Calculated properties

HISS run on ScNi2Si2 (I4/mmm) finished: density of states within about 0.2 eV of the Fermi level = 0.419 states/eV per atom
GGA-PBEsol run on LiCo2GaS4 (I-42m) finished: energy of formation = -0.60 eV/atom
LDA run on Li3TlI4 (Cmmm) finished: calculated band gap = 2.23 eV
GGA-PBEsol run on GaVO4 (I-4) finished: lattice constant a = 5.505 Å, lattice constant c = 8.065 Å, density = 2.509 g/cm³, mean distance to the nearest neighbour = 1.722 Å